First-principles data

crystal; space group; system; theory; result
ordered W0.5Mo0.5O3; R3m, No. 160; -1% uniaxial deformation along [0001]; mBEEF; "energy relative to the unstrained cell 0.706 meV/atom; uniaxial stress, positive in tension -1.372 GPa"
BiO6SbSr; P312, No. 149; uniaxially strained by +3% along [11-20], zero transverse strain; OFR2; "energy relative to the unstrained cell 8.310 meV/atom; uniaxial stress, positive in tension 5.707 GPa"
Al3NAs2; I-4m2; +0.75% uniaxial strain along [110]; AM05; "energy relative to the unstrained cell 0.362 meV/atom; uniaxial stress, positive in tension 0.892 GPa"
Ta2O5; Cmmm; +2% biaxial strain in the (001) plane; PBEsol; "energy relative to the unstrained cell 18.57 meV/atom; mean in-plane stress, positive in tension 10.61 GPa"
IrTi; Cmmm, No. 65; (001)-plane biaxial strain: +1.5%, cell clamped out of plane; MACE-MPA-0 (machine-learned potential); "energy relative to the unstrained cell 10.00 meV/atom; mean in-plane stress, positive in tension 6.877 GPa"
NaSbSe2; R-3m; -0.75% biaxial strain in the (11-20) plane; PBEsol; "energy relative to the unstrained cell 0.705 meV/atom; mean in-plane stress, positive in tension -0.602 GPa"
Mo2Se2Te4W; P3m1, No. 156; -1% (0001) biaxial strain; LDA; "energy relative to the unstrained cell 2.885 meV/atom; mean in-plane stress, positive in tension -1.942 GPa"
Mg3N2; P63/mmc; +3% biaxial strain in the (0001) plane; PET-MAD-S 1.6 (machine-learned potential); "energy relative to the unstrained cell 19.49 meV/atom; mean in-plane stress, positive in tension 7.743 GPa"
Ge2As2Te5; P-3m1; -2.4% biaxial strain in the (10-10) plane; LDA; "energy relative to the unstrained cell 9.321 meV/atom; mean in-plane stress, positive in tension -2.415 GPa"
open-framework elemental silicon (Si24); -; -0.8% uniaxial deformation along [010]; GFN1-xTB (tight binding); "energy relative to the unstrained cell 0.602 meV/atom; uniaxial stress, positive in tension -1.016 GPa"
FNa3Te; Pm-3m, No. 221; -0.8% (001) biaxial strain; MACE-MPA-0 (machine-learned potential); "energy relative to the unstrained cell 0.683 meV/atom; mean in-plane stress, positive in tension -0.649 GPa"
ScTiZr6Cu4; I4mm; +2.4% biaxial strain in the (001) plane; SevenNet-l3i5 (machine-learned potential); "energy relative to the unstrained cell 4.506 meV/atom; mean in-plane stress, positive in tension 1.536 GPa"